Computed values

Within HSE06 (relaxed in HSE06), an interstitial O2 molecule in amorphous In-Ga-Zn oxide (In:Ga:Zn = 10:1:1) (at a site beside a void where it rests at charge 0 as a triplet O2 molecule, with O bonded to In at 2.64 Å, and O bonded to no metal, Fermi level at the conduction band minimum, against O2 gas) (remark: a learned potential made the glass; not checked against measurements, and a related check on crystals missed; without dispersion; one site in one model; includes a lasting rearrangement of the glass) is found to have a defect formation energy E^f[X^q] for q = -2 of 0.34 eV.
Within RPBE//rev-vdW-DF2, SiHN(CH3)2/IrSi(011), Si-terminated, axes b < a < c (remark: the same calculation in rev-vdW-DF2 missed its lab check) is found to have an E_f (vs. CH4(g), NH3(g), SiH4(g), H2(g)) of 0.64 eV.